DFT results

Cl at the Σ3 (110) twist grain boundary in bcc Mo, substituting on the most compressed Mo site, one solute atom per 0.84 nm²
functional: DFT (r2SCAN)
remark: this method missed its lab check
segregation energy from a substitutional site in bulk Mo (negative if bound): 0.01 eV